{"formula": "intermetallic Sr2Au3In2", "sg": "Cmcm", "case": "neutral missing strontium atom", "xc": "r²SCAN", "change in net spin moment caused by a single vacancy [μB]": 0.00}
{"formula": "thallium bismuth diselenide (TlBiSe2)", "sg": "R-3m", "case": "neutral missing selenium atom", "xc": "r²SCANh", "change in net spin moment caused by a single vacancy [μB]": 0.00}
{"formula": "Bi2MgSnO6", "sg": "R3", "case": "neutral Mg vacancy", "xc": "r²SCAN", "change in net spin moment caused by a single vacancy [μB]": 0.00}
{"formula": "NiAs-type magnesium telluride", "sg": "P63/mmc", "case": "neutral missing magnesium atom", "xc": "r²SCAN+rVV10", "change in net spin moment caused by a single vacancy [μB]": 0.00}